Calculated properties

r2SCAN predicts that Sc3CuGa2 [P-3m1] has an atomic volume of 18 Å³ per atom.
RPBE gives orthorhombic CaNbO3 (remark: −1.34 eV and −1.56 eV on other faces) a RPBE adsorption energy of CO of -1.177 eV.
r2SCANh predicts that Sc3InNb4(PO4)8(SO4)4 [P1] has a computed bandgap energy of 4.0 eV.
r2SCAN predicts that Mn3Zn11 [Immm] has a bulk modulus B_0 of 88 GPa.
r2SCAN+D4 predicts that rhombohedral Bi2Te3 has a computed bandgap energy of 0.8 eV. When it is measured, the band gap is 0.13 eV (tetradymite-type, 300 K).
r2SCAN gives SrAu2Ge2 [I4/mmm] a line resistivity at 8 nm linewidth and 300 K (square cross-section, r2SCAN) of 26.2 uOhm cm.
PBEsol gives Tb16AlP15 [Im-3m] a shear elastic modulus of 52 GPa and an E-modulus of 130 GPa.
r2SCAN gives the (130) surface of Cs2CaTe2 [Ibam] a surface energy of 0.2 J/m^2.
HSE06 predicts that Cd3TeS2 [Cc] has a computed smallest direct band-gap energy E_g,dir of 1.69 eV and a computed E_g (with SOC) of 1.57 eV.
r2SCAN gives Ca2PtO4 [Pbam] a computed bandgap energy of 1.4 eV.
r2SCAN+rVV10 gives Rb2RuONI5 [Pnma] a formation energy of -0.9 eV/atom.
r2SCAN+U gives Y2MnFeO6 [P2_1/c] a largest site-resolved magnetic moment of 3.89 Bohr magnetons, a saturation magnetization of 0.00 T and a ferromagnetic stabilization energy relative to the lowest competing magnetic order of -80 meV per magnetic atom.
DD-r2SCANH gives Ca11Al14O32 [C2] a DD-r2SCANH minimum direct gap minus fundamental gap of 0.00 eV.
r2SCAN, against HSE06's band edges predicts that iron in an interstitial position in ZrSi2O6 [C2/c] has a defect donor level below the conduction band edge of 1.62 eV, an acceptor ionization energy of 6.14 eV and a deepest defect energy level (above the VBM or below the CBM, whichever is closer) of 2.80 eV.
r2SCAN predicts that Zr2Nb2Pt [I4/mmm] (remark: 33% if the elements aren't told apart) has a percentage of total facet area from the dominant form in the equilibrium morphology of 25 %.
r2SCAN predicts that Cu3AsSe4 [Pmn2_1] has a magnetization M of 0.0 μB/atom.